Simulation summary

compound; space group; case; theory; remark; E_surf [J/m^2]
Fe4Ni5; I4/mmm; (100) facet, 11.3 Å thick film; HSE06; doubtful: it includes the strain energy of another functional's geometry; 2.11
S2Sb6Te7; C2/m; (100) facet, 8.3 Å thick film; HSE12; doubtful: it includes the strain energy of another functional's geometry; 0.08
MgLaPdSi2; I-4m2; (100) surface, 12.5 Å film; r2SCAN+D3(BJ)-ATM+SOC; doubtful: it includes the strain energy of another functional's geometry; 1.62
BaP2RhTi; I-4m2; (100) facet, 7.9 Å thick film; r2SCAN; doubtful: it includes the strain energy of another functional's geometry; 1.38
Pt3V; Pm-3m; (311) facet, 4.7 Å thick film; r2SCAN; doubtful; 2.10
Ge2Ir2LaMg; P-3m1; (10-10) facet, 11.2 Å thick film; PET-MAD-S 1.6 (machine-learned potential); -; 1.83
HgMg2S3; Fdd2; (010) facet, 6.1 Å thick film; r2SCAN; -; 0.50
Au3Pd4Sn; I4/mmm; (100) facet, 8.4 Å thick film; HSE12s; doubtful: it includes the strain energy of another functional's geometry; 1.12